Calculations on hydrogen trapped by the tantalum vacancy in Ta5N6 (P63/mcm) (the lowest of the inequivalent Ta sites) with r2SCAN+rVV10 on rescaled r2SCAN geometries (remark: not checked against measurements; the real crystal is probably full of vacancies, unlike this ideal one; a site further from the vacancy may bind it more) yield a log₁₀(N_vac/N_host) for a trapped H fraction of 0.5 at T = 100 °C of -2.9, a log₁₀(N_vac/N_host) for a trapped H fraction of 0.5 at T = 400 °C of -2.1 and a log₁₀(N_vac/N_host) for a trapped H fraction of 0.5 at T = 800 °C of -1.8.